Computed values

r2SCAN meta-GGA predicts that intermetallic Nb₅Ir in Cmmm has an enthalpy of formation of -0.3 eV per atom.
r2SCAN meta-GGA predicts that CoRhP (cobalt rhodium phosphide) in P4/nmm has an enthalpy of formation of -0.6 eV per atom.
r2SCAN meta-GGA gives Ba₂PdCu₃Sb₄ (barium palladium copper antimonide) in P4̄m2 an enthalpy of formation of -0.6 eV per atom.
r2SCAN meta-GGA predicts that intermetallic Ca₂Mg₃Ir₂ in C2/m has an enthalpy of formation of -0.4 eV per atom.
r2SCAN meta-GGA predicts that TiCo4Ga in F-43m has an enthalpy of formation of -0.2 eV per atom.
r2SCAN meta-GGA predicts that La₂Pt₆Si (lanthanum platinum silicide) in C2/m has an enthalpy of formation of -1.1 eV per atom.
r2SCAN meta-GGA predicts that SrAg₂P₂ (strontium silver phosphide) in I4/mmm has an enthalpy of formation of -0.5 eV per atom.
r2SCAN meta-GGA predicts that La2Rh6Sb in C2/m has an enthalpy of formation of -0.6 eV per atom.
r2SCAN meta-GGA gives intermetallic W₂RhPt₅ in Amm2 an enthalpy of formation of -0.2 eV per atom.
r2SCAN meta-GGA gives intermetallic V₃WMo₃ in P2₁/m an enthalpy of formation of -0.1 eV per atom.
r2SCAN meta-GGA predicts that intermetallic MgAgGa in P6̄m2 has an enthalpy of formation of -0.1 eV per atom.
r2SCAN meta-GGA gives intermetallic Y₂Cu₆Ga in P3̄m1 an enthalpy of formation of -0.3 eV per atom.
r2SCAN meta-GGA gives SrCaMg₂F₈ (strontium calcium magnesium fluoride) in I4̄ an enthalpy of formation of -4.0 eV per atom.
r2SCAN meta-GGA gives RbBr₂F₁₁ in I4/mcm an enthalpy of formation of -1.3 eV per atom.
r2SCAN meta-GGA gives intermetallic ZrBe₂ in P6/mmm an enthalpy of formation of -0.2 eV per atom.
r2SCAN+rVV10 predicts that Y₆Bi₅Te (yttrium bismuth telluride) in C2/m has an enthalpy of formation of -1.2 eV per atom.
r2SCAN meta-GGA predicts that Na₃Cd₂PdO₆ (sodium cadmium palladium oxide) in C2/m has an enthalpy of formation of -1.2 eV per atom.
r2SCAN+rVV10 gives NpSb₂ (neptunium antimonide) in Cmce an enthalpy of formation of -0.7 eV per atom.
r2SCAN meta-GGA predicts that Tl₃Cu₂Cl₄F₂ in I4/mmm has an enthalpy of formation of -1.2 eV per atom.
r2SCAN+U+rVV10 predicts that K2Cu2MnBr6 in C2/m has an enthalpy of formation of -1.1 eV per atom.
r2SCAN meta-GGA predicts that Sr3Au4Sn4 in Immm has an enthalpy of formation of -0.7 eV per atom.
r2SCAN meta-GGA predicts that PN₂H in P2/c has an enthalpy of formation of -0.5 eV per atom.
r2SCAN meta-GGA gives Ba₃In₄Ge₄ (barium indium germanide) in Immm an enthalpy of formation of -0.5 eV per atom.
r2SCAN+U predicts that Mg₂CrV₃O₈ (magnesium chromium vanadium oxide) in R3̄ has an enthalpy of formation of -2.7 eV per atom.
r2SCAN+U predicts that AgCu₂GeF₈ in P1̄ has an enthalpy of formation of -2.0 eV per atom.
r2SCAN meta-GGA gives V6GaSi in Pm-3 an enthalpy of formation of -0.4 eV per atom.
r2SCAN+U+rVV10 gives InCrBr₃ (indium chromium bromide) in P2₁/c an enthalpy of formation of -0.9 eV per atom.
r2SCAN meta-GGA predicts that Hf5Fe4Rh in P4/mmm has an enthalpy of formation of -0.3 eV per atom.
r2SCAN+rVV10 predicts that Cs₂Au₂PaTe₄ (cesium gold protactinium telluride) in C2/m has an enthalpy of formation of -0.9 eV per atom.
r2SCAN meta-GGA gives BaNi₅InP₂ (barium nickel indium phosphide) in P4/mmm an enthalpy of formation of -0.6 eV per atom.
r2SCAN meta-GGA gives NiTi₄S₈ (nickel titanium sulfide) in R3̄m an enthalpy of formation of -1.4 eV per atom.
r2SCAN+rVV10 predicts that Zn2AsI in I-42d has an enthalpy of formation of -0.4 eV per atom.